Crystal; Symmetry; System; Method; Lattice constant a [Å]; Lattice constant c [Å]; Density [g/cm³]; Mean distance to the nearest neighbour [Å]
BiAlS3; R3c, no. 161; at 0.5 GPa; PBEsol; 6.608; 16.48; 5.310; 2.457